First-principles data

PET-OMAD, anharmonic (SCPH), static frequency at 300 K, on a structure that the potential relaxed and DFT didn't gives Cu48AlSn15 [Fmm2, no. 42] (temperature: 300) a static frequency of the lowest Γ-point optical phonon at 300 K from SCPH with a machine-learned potential of 49 cm^-1.

PET-OMAD, anharmonic (SCPH), static frequency at 300 K, on a structure that the potential relaxed and DFT didn't gives Ca2(O2)F2 [C2/m, no. 12] (temperature: 300) a static frequency of the lowest Γ-point optical phonon at 300 K from SCPH with a machine-learned potential of 141 cm^-1.